Calculated properties

Within r2SCAN+rVV10, AlN(10-10), with one F on each top Al and one H on each top N, after adsorbing 8.6 HF per nm² (lateral cell area of 0.93 nm²) (remark: a rebuilt layer, which a real surface needn't reach; from a provisional projection) is found to have a bond-averaged ICOHP before surface treatment for the retained back bonds to aluminum of a raised surface nitrogen atom binding 2 added H of -5.48 eV and an average ICOHP of the intact N–Al back bonds after modification for a lifted surface N atom bonded to 2 added H of -4.27 eV.